The point defect Srᵢ× in Sr₂IrPt₃Ge₄ (space group P-4m2) (supercell size: 30 atoms, reference: pure elements) was studied in DFT-r2SCAN, where its formation energy equals 4.2 eV.
Ag₅Au₃O₈ (space group P-1) was studied in DFT-r2SCAN, where its D_calc equals 8.625 g/cm^3, its mean nearest-neighbour distance equals 2.012 Å, its unit-cell edge length a equals 6.618 Å, its unit cell dimension b equals 6.700 Å, its c equals 6.907 Å and its mean bond length at the Au site for 2-fold coordination equals 1.998 Å.
The point defect Au(Mg) in MgZn₃SSe₃ (space group Cm) (1 out of 4) was studied in DFT-PBEsol (remark: doubtful), where its total spin magnetic moment of the cell equals 0.333 μ_B and its largest local spin magnetic moment μ_spin equals 0.075 μ_B.
Within DFT-HSE06, K₈BC₇ (space group P2) (distant dopant pair) is found to have a calculated maximum gap around the Fermi energy of 1.796 eV, a calculated energy gap between occupied and unoccupied states of 1.796 eV, a total spin magnetic moment of the cell of 2 μ_B, a largest local spin magnetic moment μ_spin of 0.173 μ_B and a pair binding energy (negative = bound) of 0.008 eV.
Ta3Cu2Al3 (space group P3m1) was studied in DFT-PBEsol, where its formation enthalpy equals 0.0 eV/atom.
Ba₄In₄As₃P (space group Pm) was studied in DFT-PBEsol, where its formation enthalpy equals -0.8 eV/atom.
Within r2SCAN+rVV10, the point defect V(O)× (next to 4 Y) in Y₂Ni₂O₇ (space group Fd-3m) (44-atom simulation cell) is found to have a total spin magnetic moment of the cell of 2 μ_B and a largest local spin magnetic moment μ_spin of 0.290 μ_B.
MgCdZnSe₃ (space group P3m1) was studied in DFT-HSE06, where its unit-cell edge length a equals 4.193 Å, its c equals 10.30 Å, its D_calc equals 4.649 g/cm^3, its mean nearest-neighbour distance equals 2.535 Å and its minimum distance between any two atoms equals 2.463 Å.
Within DFT-r2SCAN, In2BP3 (space group I-4m2) is found to have a harmonic average of the effective mass of holes over crystal directions of 0.194 m_e.
The point defect Sr(Rb) in rubidium copper trifluoride (space group Cmmm) (1 out of 6) was studied in r2SCAN+SOC, where its density of states within about 0.4 eV of the Fermi energy equals 0.376 states/eV per atom.
Within r2SCAN+D3(BJ), Cd₂HgO₃ (space group Cc) is found to have an E_mix (ref. HgO and CdO, both C2/c) of 28.97 meV/atom.
Within MEAM (force field), Fe2CoNi4 (space group R3m) is found to have an elastic modulus C44 of 64.04 GPa, a ν_VRH of 0.321, a v_L (polycrystal) of 5.852 km s⁻¹, a polycrystalline shear wave velocity of 3.003 km s⁻¹ and an elastic Debye temperature θ_D of 447.0 K.
The point defect Cuᵢ× in Hf₂Cu₂Ga (space group P4/mbm) (30-atom simulation cell) was studied in DFT-PBEsol, where its density of states within about 0.4 eV of the Fermi energy equals 0.613 states/eV per atom.
Ru₄IrPtNi₂Al₈ (space group Fmm2) was studied in DFT-HSE06 (remark: doubtful: it includes the strain energy of another functional's geometry), where its formation enthalpy equals -1.0 eV/atom.
Within DD-PBE0, the point defect Cu(In)× in Cu₂InAlO₄ (space group Pmma) (32-atom simulation cell) (remark: doubtful) is found to have a calculated maximum gap around the Fermi energy of 1.510 eV, a total spin magnetic moment of the cell of 0.500 μ_B and a largest local spin magnetic moment μ_spin of 0.712 μ_B.
The (001) surface of PdIn4 (space group P4/nbm) (17.4 Å film) was studied in DFT-PBEsol, where its density of states within about 0.2 eV of the Fermi energy equals 0.463 states/eV per atom.